Calculated properties

TiTaMoAl(110) slab [P4mm], 4.6 Å thick layer by HSE06 -> density of states within about 0.2 eV of the Fermi level 0.604 states/eV per atom
HfTi2C [Cmmm], (100) surface, 11.4 Å film by BLYP -> density of states within about 0.2 eV of the Fermi level 1.031 states/eV per atom
CaMnRuGe2 [I-4m2], (100) surface, 6.0 Å film by PBEsol -> density of states within about 0.2 eV of the Fermi level 0.610 states/eV per atom, spin polarisation near the Fermi level -9.32 %, largest spin moment on one atom 3.193 μB
Ti₂SnN(112̄0) slab [R3m], 6.1 Å thick layer by HSE12s -> density of states within about 0.2 eV of the Fermi level 0.414 states/eV per atom
YPtPdIn [F-43m], (110) surface, 4.7 Å film by HSEsol -> density of states within about 0.2 eV of the Fermi level 0.370 states/eV per atom
ThNiAl(101̄0) slab [P6̄2m], 18.0 Å thick layer by HSE06 -> density of states within about 0.2 eV of the Fermi level 0.410 states/eV per atom
VMo, (001)-oriented film, approximately 12 Å thick, {100} in cubic notation, with tungsten replacing the outermost molybdenum by r2SCAN -> density of states within about 0.2 eV of the Fermi level 1.190 states/eV per atom
BaRuIrGe₂ [I4̄m2] by PBEsol -> density of states within about 0.2 eV of the Fermi level 0.382 states/eV per atom, shear modulus (Hill average) 56.40 GPa, Young's modulus (Hill average) 137.3 GPa, elastic constant C11 185.7 GPa, elastic constant C12 75.30 GPa, elastic constant C13 47.51 GPa
Y₄ZnAl₃(110) slab [P4/mmm], 7.5 Å thick layer by r2SCAN (remark: doubtful) -> density of states within about 0.2 eV of the Fermi level 0.877 states/eV per atom
CeCoSb₂ [P4/nmm] by PBEsol -> density of states within about 0.2 eV of the Fermi level 1.000 states/eV per atom, spin polarisation near the Fermi level -9.26 %, largest spin moment on one atom 1.019 μB
Cs₂TaF₂Br₄(110) slab [C2/m], 6.1 Å thick layer by WC -> density of states within about 0.2 eV of the Fermi level 0.571 states/eV per atom
ScRhPtZn [F-43m] by LDA -> density of states within about 0.2 eV of the Fermi level 0.477 states/eV per atom, mean Fermi velocity 3.707 10⁵ m/s
VW₅Mo₆(001) slab [Immm], 6.6 Å thick layer by r2SCAN -> density of states within about 0.2 eV of the Fermi level 0.863 states/eV per atom
AgCu₉(110) slab [Pmmm], 4.2 Å thick layer by PBEsol -> density of states within about 0.2 eV of the Fermi level 0.330 states/eV per atom
ScZr4N5, (110) film, about 10 Å thick ({210} on the underlying cubic axes), with O for the outermost N by r2SCAN -> density of states within about 0.2 eV of the Fermi level 0.420 states/eV per atom
Hf₆CN₂(112̄0) slab [P3̄1m], 5.6 Å thick layer by rev-vdW-DF2 -> density of states within about 0.2 eV of the Fermi level 1.111 states/eV per atom
Hf₄AuZnC₂ [P6̄m2] by HSE06 -> density of states within about 0.2 eV of the Fermi level 0.409 states/eV per atom
HfZrMo(100) slab [I4mm], 8.4 Å thick layer by r2SCAN -> density of states within about 0.2 eV of the Fermi level 1.231 states/eV per atom
Ti₂Co₆B(111) slab [Fm3̄m], 16.7 Å thick layer by PBEsol -> density of states within about 0.2 eV of the Fermi level 0.900 states/eV per atom, spin polarisation near the Fermi level -14.87 %, largest spin moment on one atom 0.635 μB
Co₄Pd₂Ni [R3m] by r2SCAN -> density of states within about 0.2 eV of the Fermi level 0.942 states/eV per atom, spin polarisation near the Fermi level -66.90 %, largest spin moment on one atom 2.098 μB
ScPd₄Au₅(001) slab [P1̄], 12.1 Å thick layer by HSE06 -> density of states within about 0.2 eV of the Fermi level 0.270 states/eV per atom
GeP [R3m] by r2SCAN+D3(BJ) -> density of states within about 0.2 eV of the Fermi level 0.021 states/eV per atom
Mg₅In₆Ga(001) slab [Immm], 6.7 Å thick layer by PBEsol -> density of states within about 0.2 eV of the Fermi level 0.611 states/eV per atom
Co₂Pt₆Ni(010) slab [Fmmm], 5.6 Å thick layer by r2SCAN -> density of states within about 0.2 eV of the Fermi level 0.792 states/eV per atom, spin polarisation near the Fermi level -49.59 %, largest spin moment on one atom 2.265 μB
V₅MnRu₄ [P4/mmm] by WC -> density of states within about 0.2 eV of the Fermi level 1.365 states/eV per atom
MoIr₂Al(110) slab [P4/mmm], 6.0 Å thick layer by HISS -> density of states within about 0.2 eV of the Fermi level 0.622 states/eV per atom
CaMg₄Pd₂(001) slab [P4₂/mnm], 8.8 Å thick layer by r2SCAN+rVV10 (remark: doubtful) -> density of states within about 0.2 eV of the Fermi level 0.553 states/eV per atom
Rh₅Pt [P4/mmm] by vdW-DF-cx -> density of states within about 0.2 eV of the Fermi level 1.435 states/eV per atom
W3RuIr2 [P4/mmm], (101) surface, 5.4 Å film by r2SCAN+SOC -> density of states within about 0.2 eV of the Fermi level 0.788 states/eV per atom
WIr₂Al, (110)-oriented film, thickness ~10 Å, Ag replacing the outermost Al atoms by optPBE-vdW -> density of states within about 0.2 eV of the Fermi level 0.606 states/eV per atom
Mn₂GaGe(100) slab [I4mm], 6.8 Å thick layer by PBEsol (remark: doubtful) -> density of states within about 0.2 eV of the Fermi level 0.615 states/eV per atom, spin polarisation near the Fermi level 41.09 %, largest spin moment on one atom 2.971 μB
SrMgLaIn(110) slab [F4̄3m], 5.6 Å thick layer by r2SCAN -> density of states within about 0.2 eV of the Fermi level 0.920 states/eV per atom